| Crystal | Space group | Case | Method | Remark | Result |
|---|---|---|---|---|---|
| Co5Mo | P-62m, #189 | (10-10)-oriented surface, 11.3 Å film | r²SCAN+rVV10 | doubtful | magnetic moment per atom 1.21 Bohr magnetons per atom |
| CsMgInAs2 | C2/m | (010) surface, 4.4 Å film | PET-MAD-S 1.6 (machine-learned potential) | - | γ_surf 0.45 J/m^2 |
| Co4Ge4ScSn2 | I-42m, #121 | (001)-oriented surface, 4.1 Å film | PBEsol | - | E_vac − EF 4.89 eV |
| AlFO4Sr3 | I4/mcm, #140 | La_Sr defect (10-fold site), 1 in 12 | PBEsol | doubtful: the moment doesn't fit the electron count, so bands are partly filled on this k-mesh | theoretical max. energy gap near EF 4.233 eV; theoretical energy of the lowest unoccupied state relative to the highest occupied state 0.000 eV |
| AsHf4P2Sb | P-6m2, #187 | (11-20)-oriented surface, 5.6 Å film | r2SCAN | - | γ_surf 1.67 J/m^2 |
| Mo2SSe3 | Pmm2, #25 | Va_S⁰ defect, 48-atom cell, from the pure elements | LDA | doubtful: it includes the strain energy of another functional's geometry | E_form 3.52 eV |
| O5TiV2 | Cmcm, #63 | (001)-oriented surface, 9.7 Å film | PBEsol | doubtful: the result may have an error that comes from the set-up or the analysis | maximum spin magnetic moment on a single atom 1.424 μ_B |
| LaRhPtAl2 | P4/nmm | - | PET-MAD-S 1.6 (machine-learned potential) | - | average volume per atom 19.2 A^3/atom |
| Ti2CrZn | P4/mmm | (110) surface, 8.7 Å film | TM | - | E_vac − EF 4.55 eV |
| Ag7Al3 | Pmm2 | - | PBEsol | - | min. optical phonon freq. at Γ (imag. as negative) 25.16 cm⁻¹ |
| V6Mo | C2/m | (100) surface, 13.3 Å film | HSE06 | doubtful: it includes the strain energy of another functional's geometry | γ_surf 2.98 J/m^2 |
| LiMgNaTe2 | Cm, #8 | - | PBEsol | - | θD from elastic constants 205.2 K |